Simulation summary

compound & space group & method & remark & result \\
\hline
InBr$_{2}$Cl & C2, No. 5 & r²SCAN+rVV10 & - & electron mass (at 8° from [101]) 0.39 m_e; electron mass (at 8° from [10−1]) 0.48 m_e; electron mass (along b) 0.53 m_e \\
CsMoF5 & C2/c & r²SCAN+U & - & quadrupole coupling size (Mo) 0.863 MHz; highest NQR line (Mo) 0.255 MHz \\
Ag$_{8}$Au$_{2}$Zn & C2/m, No. 12 & r²SCAN & - & mean Bader charge (Ag) 0.04 e; mean Bader charge (Au) -0.31 e; mean Bader charge (Zn) 0.34 e \\
CaIrSiN & P4/nmm, No. 129 & r²SCAN & - & colour CIELAB (L*) 69; colour CIELAB (a*) 0.00; colour CIELAB (b*) 18; colour CIELAB (C*) 18 \\
Sr$_{2}$RuIrSi$_{2}$ & P$\bar{4}$m2, No. 115 & r²SCAN & - & mean Bader charge (Sr) 1.25 e; mean Bader charge (Ru) -0.92 e; mean Bader charge (Ir) -1.78 e; mean Bader charge (Si) 0.10 e \\
BaPd5P3 & Cmcm & r²SCAN & - & interband ε2 (3 eV) 8.7; interband ε2 (5 eV) 5.7 \\
ZrCoCuAl & F$\bar{4}$3m, No. 216 & r²SCAN & - & energy of formation -0.41 eV per atom \\
BaCaAu$_{2}$As$_{2}$ & P$\bar{3}$m1, No. 164 & HSE06 & - & calculated band gap with spin-orbit coupling 0.00 eV \\
PaIBr$_{6}$ & C2/m, No. 12 & r²SCAN+rVV10 & - & nearest neighbours (Pa–Br) 2.66 Å; nearest neighbours (I–Br) 2.70 Å \\
RhTeS$_{2}$ & R$\bar{3}$m, No. 166 & r²SCAN & - & unscreened plasma energy of free electrons 4.04 eV; least unscreened plasma energy over polarisations 1.84 eV; lowest plasmon 20.73 eV; interband onset 0.45 eV; sunlight absorbed by an opaque piece 50 %; daylight through a 10 nm film 30 % \\
La$_{4}$MgAg$_{5}$ & P4/mmm, No. 123 & r²SCAN & - & colour CIELAB (L*) 81; colour CIELAB (a*) 0.00; colour CIELAB (b*) 7; colour CIELAB (C*) 7 \\
C$_{17}$H$_{11}$NdO$_{11}$ & P$\bar{1}$, No. 2 & r²SCAN+rVV10 shifted to the HSE06 gap & 4f levels left out & onset of direct absorption at 1 per μm 4.12 eV; calculated onset above band gap 0.08 eV; onset of direct absorption at 10 per μm 4.25 eV; direct absorption at 589 nm 0.00 per μm; efficiency of an ideal solar cell 0.5 μm thick by direct absorption 0.0 % \\